Simulation summary

We ran r²SCAN on Si self-diffusion along the Σ11 (113)[1-10] symmetric tilt grain boundary in diamond-cubic Si (q = 0 e) (remark: not checked against measurements; not relaxed in its magnetic state) and found that its activation energy difference relative to bulk diffusion, along the easiest direction is -1.45 eV.